{"compound": "trigonal Nb2N", "space_group": "No. 162", "system": "interstitial oxygen (O_i) diffusion, in the fastest direction, within the (001) plane, under 1 bar each of H2O and H2, as if the solution stayed dilute and no compound formed", "method": "PBEsol + harmonic transition-state theory on rescaled r2SCAN geometries and vibrations", "remark": "not checked against measurements; beyond the dilute limit, so only a formal value", "log10 permeability in atoms/(m·s) at 100 °C": -3.2, "log10 permeability in atoms/(m·s) at 400 °C": 7.2, "log10 permeability in atoms/(m·s) at 800 °C": 12.2}
{"compound": "hexagonal TaSi2", "space_group": "No. 180", "system": "interstitial oxygen (O_i) diffusion, in the fastest direction, within the (001) plane, under 1 bar each of H2O and H2, as if the solution stayed dilute and no compound formed", "method": "r2SCAN + harmonic transition-state theory", "remark": "not checked against measurements; reaching this path from the most stable site may cost more", "log10 permeability in atoms/(m·s) at 100 °C": -16.5, "log10 permeability in atoms/(m·s) at 400 °C": -0.2, "log10 permeability in atoms/(m·s) at 800 °C": 7.4}
{"compound": "orthorhombic TiSi", "space_group": "No. 62", "system": "interstitial bromine (Br_i) diffusion, at rest Br takes a site of Si and pushes that atom out, in the fastest direction, along [010], under 1 bar of Br2, as if the solution stayed dilute and no compound formed", "method": "r2SCAN+rVV10 + harmonic transition-state theory on rescaled r2SCAN geometries and vibrations", "remark": "not checked against measurements; the lowest interstitial has a host atom off its site, which may take a high barrier to reach; in the undisturbed crystal it would dissolve less, bind to vacancies more strongly and perhaps move faster; the small cell strains the interstitial, raising its energy; the small cell strains the saddle, raising its energy; one saddle of the network is mostly a move of host atoms, with an assumed prefactor; reaching this path from the most stable site may cost more", "log10 permeability in atoms/(m·s) at 100 °C": -90.1, "log10 permeability in atoms/(m·s) at 400 °C": -42.4, "log10 permeability in atoms/(m·s) at 800 °C": -20.2}
{"compound": "cubic NiSi2", "space_group": "No. 225", "system": "interstitial oxygen (O_i) diffusion, under 1 bar each of H2O and H2, as if the solution stayed dilute and no compound formed", "method": "PBEsol + harmonic transition-state theory on rescaled r2SCAN geometries and vibrations", "remark": "not checked against measurements", "log10 permeability in atoms/(m·s) at 100 °C": -9.0, "log10 permeability in atoms/(m·s) at 400 °C": 4.3, "log10 permeability in atoms/(m·s) at 800 °C": 10.6}
{"compound": "orthorhombic NiSi", "space_group": "No. 62", "system": "interstitial phosphorus (P_i) diffusion, at rest P takes a site of Si and pushes that atom out, in the fastest direction, along [010], under 1 bar each of PH3 and H2, as if the solution stayed dilute and no compound formed", "method": "r2SCAN + harmonic transition-state theory", "remark": "not checked against measurements; the lowest interstitial has a host atom off its site, which may take a high barrier to reach; in the undisturbed crystal it would dissolve less, bind to vacancies much more strongly and perhaps move faster; one saddle of the network is mostly a move of host atoms, with an assumed prefactor; reaching this path from the most stable site may cost more", "log10 permeability in atoms/(m·s) at 100 °C": -36.0, "log10 permeability in atoms/(m·s) at 400 °C": -9.9, "log10 permeability in atoms/(m·s) at 800 °C": 2.4}
{"compound": "cubic RuAl", "space_group": "No. 221", "system": "interstitial iodine (I_i) diffusion, at rest I takes a site of Al and pushes that atom out, under 1 bar of I2, as if the solution stayed dilute and no compound formed", "method": "PBEsol + harmonic transition-state theory on rescaled r2SCAN geometries and vibrations", "remark": "not checked against measurements; the lowest interstitial has a host atom off its site, which may take a high barrier to reach; the small cell strains the interstitial, raising its energy; the small cell strains the saddle, raising its energy; reaching this path from the most stable site may cost more", "log10 permeability in atoms/(m·s) at 100 °C": -111.8, "log10 permeability in atoms/(m·s) at 400 °C": -54.1, "log10 permeability in atoms/(m·s) at 800 °C": -27.3}